With r²SCAN, we obtain for a regular Si atom (as a self-trapping site) near the interface of SiO2 on Si3N4 (0.8 Å into the amorphous SiO2 from interface 2, at a site bonded to 1 N + 3 O) (remark: one site in one model; one charge is only metastable; the same calculation in HSE06 missed its lab check) a 0/-1 trap level above the valence band edge of amorphous Si3N4 of 3.88 eV.